* a single Hf adatom at a B step (with a triangular microfacet) of Pd(111): r²SCAN+rVV10 (remark: this method missed its lab check on barriers; the adatom is metastable, as it's lower once it enters or rearranges the surface; the slab's magnetism may be an artefact) activation energy for adatom hopping on the upper terrace 0.075 eV, hop barrier for an adatom attached at the step's foot, moving along the step 0.501 eV, step-descent barrier by hopping, from the upper step edge 1.407 eV, additional step-edge barrier for hopping down, taken as descent saddle energy minus terrace saddle energy 1.332 eV, step-descent barrier by exchange, from the upper step edge 0.105 eV, ES barrier for descent by exchange, E_saddle(step) − E_saddle(terrace) 0.029 eV
* isolated Rh adatom at a close-packed step edge of V(110): RPBE (remark: the same calculation in r2SCAN+rVV10 missed its lab check on barriers; the adatom is metastable, as it's lower once it enters or rearranges the surface; the program warned about an electronic state) activation energy for adatom hopping on the upper terrace 0.345 eV, additional step-edge barrier for hopping down, taken as descent saddle energy minus terrace saddle energy 1.165 eV, ES barrier for descent by exchange, E_saddle(step) − E_saddle(terrace) 0.253 eV
* isolated Ti adatom at a close-packed step edge of Ir(100): RPBE (remark: the same calculation in r2SCAN+rVV10 missed its lab check on barriers) activation energy for adatom hopping on the upper terrace 0.894 eV, hop barrier for an adatom attached at the step's foot, moving along the step 0.743 eV, step-descent barrier by hopping, from the upper step edge 1.408 eV, additional step-edge barrier for hopping down, taken as descent saddle energy minus terrace saddle energy 0.684 eV, step-descent barrier by exchange, from the upper step edge 1.277 eV, ES barrier for descent by exchange, E_saddle(step) − E_saddle(terrace) 0.553 eV
* isolated Mn atom adsorbed at the B-type ledge of Ru(0001) (triangular microfacet geometry): r²SCAN+rVV10 (remark: this method missed its lab check on barriers; the program warned about an electronic state; the slab's magnetism may be an artefact) activation energy for adatom hopping on the upper terrace 0.154 eV, hop barrier for an adatom attached at the step's foot, moving along the step 0.259 eV, step-descent barrier by hopping, from the upper step edge 0.670 eV, additional step-edge barrier for hopping down, taken as descent saddle energy minus terrace saddle energy 0.662 eV, step-descent barrier by exchange, from the upper step edge 0.951 eV, ES barrier for descent by exchange, E_saddle(step) − E_saddle(terrace) 0.943 eV
* a single Zr adatom at a B step (with a triangular microfacet) of Au(111): RPBE (remark: the same calculation in r2SCAN+rVV10 missed its lab check on barriers) activation energy for adatom hopping on the upper terrace 0.087 eV
* a single Ag adatom at a B step (with a triangular microfacet) of Ti(0001): GGA-PBEsol (remark: the same calculation in r2SCAN+rVV10 missed its lab check on barriers) activation energy for adatom hopping on the upper terrace 0.030 eV, hop barrier for an adatom attached at the step's foot, moving along the step 0.192 eV, step-descent barrier by hopping, from the upper step edge 0.746 eV, additional step-edge barrier for hopping down, taken as descent saddle energy minus terrace saddle energy 0.798 eV, step-descent barrier by exchange, from the upper step edge 0.322 eV, ES barrier for descent by exchange, E_saddle(step) − E_saddle(terrace) 0.373 eV
* a single Ti adatom at a B step (with a triangular microfacet) of Rh(111): r²SCAN+rVV10 (remark: this method missed its lab check on barriers; the slab's magnetism may be an artefact) activation energy for adatom hopping on the upper terrace 0.310 eV, hop barrier for an adatom attached at the step's foot, moving along the step 0.154 eV, step-descent barrier by hopping, from the upper step edge 0.829 eV, additional step-edge barrier for hopping down, taken as descent saddle energy minus terrace saddle energy 0.683 eV, step-descent barrier by exchange, from the upper step edge 0.220 eV, ES barrier for descent by exchange, E_saddle(step) − E_saddle(terrace) 0.075 eV
* isolated Fe adatom at a close-packed step edge of Ni(100): RPBE (remark: the same calculation in r2SCAN+rVV10 missed its lab check on barriers) activation energy for adatom hopping on the upper terrace 0.726 eV, hop barrier for an adatom attached at the step's foot, moving along the step 0.411 eV, step-descent barrier by hopping, from the upper step edge 1.051 eV, additional step-edge barrier for hopping down, taken as descent saddle energy minus terrace saddle energy 0.410 eV, step-descent barrier by exchange, from the upper step edge 0.713 eV, ES barrier for descent by exchange, E_saddle(step) − E_saddle(terrace) 0.072 eV
* isolated Mn adatom at a close-packed step edge of Ag(100): RPBE (remark: the same calculation in r2SCAN+rVV10 missed its lab check on barriers) activation energy for adatom hopping on the upper terrace 0.452 eV, hop barrier for an adatom attached at the step's foot, moving along the step 0.313 eV, step-descent barrier by hopping, from the upper step edge 0.575 eV, additional step-edge barrier for hopping down, taken as descent saddle energy minus terrace saddle energy 0.193 eV, step-descent barrier by exchange, from the upper step edge 0.235 eV, ES barrier for descent by exchange, E_saddle(step) − E_saddle(terrace) -0.147 eV
* isolated Zn adatom at a close-packed step edge of Al(100): GGA-PBEsol (remark: the same calculation in r2SCAN+rVV10 missed its lab check on barriers) activation energy for adatom hopping on the upper terrace 0.636 eV, hop barrier for an adatom attached at the step's foot, moving along the step 0.372 eV, step-descent barrier by hopping, from the upper step edge 0.720 eV, additional step-edge barrier for hopping down, taken as descent saddle energy minus terrace saddle energy 0.076 eV, step-descent barrier by exchange, from the upper step edge 0.536 eV, ES barrier for descent by exchange, E_saddle(step) − E_saddle(terrace) -0.108 eV
* a single Hf adatom at a B step (with a triangular microfacet) of Cu(111): RPBE (remark: the same calculation in r2SCAN+rVV10 missed its lab check on barriers; the adatom is metastable, as it's lower once it enters or rearranges the surface) activation energy for adatom hopping on the upper terrace 0.055 eV, hop barrier for an adatom attached at the step's foot, moving along the step 0.197 eV, step-descent barrier by hopping, from the upper step edge 1.026 eV, additional step-edge barrier for hopping down, taken as descent saddle energy minus terrace saddle energy 0.970 eV, step-descent barrier by exchange, from the upper step edge 0.046 eV, ES barrier for descent by exchange, E_saddle(step) − E_saddle(terrace) -0.009 eV
* isolated Mn adatom at the A step of stepped Mg(0001) (square microfacet): r²SCAN+rVV10 (remark: this method missed its lab check on barriers; the adatom is metastable, as it's lower once it enters or rearranges the surface) activation energy for adatom hopping on the upper terrace 0.009 eV, hop barrier for an adatom attached at the step's foot, moving along the step 0.350 eV, step-descent barrier by hopping, from the upper step edge 0.299 eV, additional step-edge barrier for hopping down, taken as descent saddle energy minus terrace saddle energy 0.236 eV, step-descent barrier by exchange, from the upper step edge 0.012 eV, ES barrier for descent by exchange, E_saddle(step) − E_saddle(terrace) -0.051 eV
* isolated In adatom at a close-packed step edge of W(110): RPBE (remark: the same calculation in r2SCAN+rVV10 missed its lab check on barriers) activation energy for adatom hopping on the upper terrace 0.166 eV, hop barrier for an adatom attached at the step's foot, moving along the step 0.205 eV, step-descent barrier by hopping, from the upper step edge 0.346 eV, additional step-edge barrier for hopping down, taken as descent saddle energy minus terrace saddle energy 0.217 eV